PBE+SOC run on trigonal SnSi5 (space group P3m1, no. 156), Mg_Si (site 2 of 5), on 1 of 20 sublattice sites finished: substitutional energy = 1.28 eV
DFT (PBEsol) run on tetragonal LaGe2NbO8 (space group I-4m2, no. 119) finished: stiffness matrix element C44 = 52.44 GPa, maximum zone-centre phonon frequency ω_max of the modelled cell = 857.0 1/cm, νH = 0.338, polycrystalline P-wave velocity = 6.836 km s⁻¹, vt (polycrystal) = 3.382 km s⁻¹, Debye temperature derived from elastic moduli = 485.3 K